compound  space group  case  functional  shortest H–Al separation, defect charge +2 [Å]  hydrogen displacement from the lattice site in the +2 charge state [Å]  shortest H–Al separation, defect charge 0 [Å]  hydrogen displacement from the lattice site in the 0 charge state [Å]  shortest H–Al separation, defect charge -1 [Å]  hydrogen displacement from the lattice site in the -1 charge state [Å]
cubic GaAl3P4  P-43m  H_P, alloy with an ordered atomic arrangement  DD-RSH-CAM  1.90  0.84  1.80  1.27  1.70  1.26